Ta6Te (#15) / r2SCAN+SOC / computed bandgap energy 0.00 eV
Hg3ZnSTe3 (R3m) / DFT-r2SCAN / computed bandgap energy 0.00 eV